DFT results

Formula	Symmetry	Theory	Volume [Å³/atom]
Sc₃AlN₄	No. 221	RPBE	11.1
Au₄Ag	No. 2	GGA-PBEsol	16.9